SiMnSe4 (C2/m); DFT-HSE06; magnetic moment: 0.50 μB per atom
W2CoAg (No. 25); DFT-PBEsol; computed bandgap: 0.00 eV
PoPBr (No. 156); r²SCAN+D3(BJ); D_calc: 6.368 g/cc; average nearest-neighbor distance: 2.881 angstrom; unit-cell parameter a: 3.963 angstrom; length of lattice vector c: 6.131 angstrom; mean bond length between the P site and its 6 nearest neighbours: 3.038 angstrom
Ni5Mn3 (I4/mmm); DFT-PBEsol; enthalpy of formation: 0.04 eV atom⁻¹
K2CdSnBr6 (No. 146); DFT-r2SCAN; C13: 19.32 GPa; C33: 24.74 GPa; C44: 8.39 GPa; Poisson's ratio (Voigt–Reuss–Hill average): 0.368; longitudinal wave velocity of the polycrystalline aggregate: 2.959 km/s; isotropic aggregate VS: 1.353 km/s
Ru2As3Bi (Pm); vdW-DF3-opt2; enthalpy of formation: -0.16 eV atom⁻¹
Hf3GeO8 (No. 65); DFT-r2SCAN (remark: doubtful); me*: 0.52 m_e
V3Nb5 (No. 123); MS2; density of states within about 0.2 eV of the Fermi energy: 1.686 states/eV per atom